First-principles data

[r2SCAN+rVV10] ZnIn2SiP4 (space group I-4): bulk modulus = 82 GPa
[DFT (r2SCAN)] Sc3CuO6 (space group R-3): bulk modulus = 181 GPa
[r2SCAN+rVV10] Bi3Sr7LiTe3 (space group R3): bulk modulus = 31 GPa
[DFT (r2SCAN)] Bi3Ca2Sr2K3F20 (space group I4_1/amd): bulk modulus = 72 GPa